Calculated properties

[DFT (PBEsol)] GaBP₂ (P4̄m2), ε_biax = -1.2% in the (110) plane: strain perpendicular to the (110) plane = 0.933 %
[DFT (r2SCAN)] GaAlP₂ (P4̄m2), ε_biax = -2.4% in the (110) plane: strain perpendicular to the (110) plane = 2.167 %